1. RuPdGeSi (P21), (100) surface, 9.6 Å film: PET-MAD-S 1.6 (machine-learned potential) surface energy σ 1.5 J/m2
2. zincblende aluminum arsenide (110) surface (F4̄3m, #216), 4.1 Å slab: PET-MAD-S 1.6 (machine-learned potential) surface energy σ 0.7 J/m2
3. GaAl₄P₃As₂ (100) surface (Imm2, #44), 7.9 Å slab: PBE surface energy σ 0.8 J/m2
4. LiNbO3-type lithium tantalate (112̄0) surface, 10.4 Å slab: WC (remark: doubtful: it includes the strain energy of another functional's geometry) surface energy σ 1.3 J/m2
5. Sc₄InN₅ (001) surface (I4/m, #87), 4.5 Å slab: PBEsol surface energy σ 1.2 J/m2
6. FeB-type hafnium monosilicide (100) surface, 3.4 Å slab: r²SCAN (remark: doubtful: it includes the strain energy of another functional's geometry) surface energy σ 2.5 J/m2
7. L21 MnCo₂Si (110) surface, 7.8 Å slab: MACE-MPA-0 (machine-learned potential) surface energy σ 2.0 J/m2
8. AgCu₂Sn (100) surface (Pmn2₁, #31), 6.7 Å slab: PBEsol surface energy σ 1.0 J/m2
9. LiMgAs (110) surface (F4̄3m, #216), 8.8 Å slab: r²SCAN surface energy σ 0.8 J/m2
10. GaAlSb2 (R3m), (11-20) surface, 13.0 Å film: PET-OMAD-S+D3(BJ) (machine-learned potential) surface energy σ 0.8 J/m2
11. CuNiSeTe (112̄0) surface (R3m, #160), 3.7 Å slab: BLYP (remark: doubtful: it includes the strain energy of another functional's geometry) surface energy σ 0.0 J/m2
12. TiRuAgAl (F-43m), (110) surface, 6.6 Å film: PBEsol (remark: doubtful: it includes the strain energy of another functional's geometry) surface energy σ 1.8 J/m2
13. InBNSb (R3m), (11-20) surface, 3.6 Å film: r²SCAN surface energy σ 0.4 J/m2
14. eta-AuSn4 (Ccce), (001) surface, 13.0 Å film: PBEsol surface energy σ 0.6 J/m2
15. titanium dioxide (TiO₂) (Pnma, #62), (001)-oriented surface, 9.0 Å slab: AM05 (remark: doubtful: it includes the strain energy of another functional's geometry) surface energy σ 0.9 J/m2 [experimental value: TiO2 (rutile, P42/mnm): mean surface energy = 2.2 J/m² (surface enthalpy)]
16. W₄GaS₈ (001) surface (F4̄3m, #216), 9.8 Å slab: PBEsol (remark: doubtful: it includes the strain energy of another functional's geometry) surface energy σ 0.6 J/m2